Within r2SCAN+rVV10, TlBrF in Pm is found to have an electrons per atom (filled shells, Tl 6s) of 1.4, a band centre from the valence band top (filled shells, Tl 6s) of -3.71 eV, an electrons per atom (filled shells, Tl 6p) of 0.6, a band centre from the valence band top (filled shells, Tl 6p) of -2.92 eV, an electrons per atom (filled shells, Br 4p) of 5.2 and a band centre from the valence band top (filled shells, Br 4p) of -1.54 eV.

NaCu6Se4 in R-3m was studied in r²SCAN, where its electrons per atom (filled shells, Cu 3d) equals 9.8, its band centre from the Fermi level (filled shells, Cu 3d) equals -2.35 eV, its electrons per atom (filled shells, Se 4p) equals 5.0 and its band centre from the Fermi level (filled shells, Se 4p) equals -4.12 eV.